GGA-PBE gives an isolated sheet of Sn2MgCdO4 (remark: doubtful: it includes the strain energy of another functional's geometry) an alloy formation energy referenced to the corresponding SnCdO2 and SnMgO2 sheets of 2.290 meV atom⁻¹.